Computed values

electron-induced dipolar dissociation of gaseous ClOF into O⁻ and ClF⁺ / B2GP-PLYP-D3(BJ)//ωB97X-D3(BJ) (remark: not checked against measurements) / thermochemical onset at 0 K: 12.75 eV
gas-phase ion-pair formation e⁻ + EtCHO → C2H5⁺ + HCO⁻ + e⁻, parent molecule: propanal / B2GP-PLYP-D3(BJ)//ωB97X-D3(BJ) (remark: not checked against measurements) / thermochemical onset at 0 K: 11.32 eV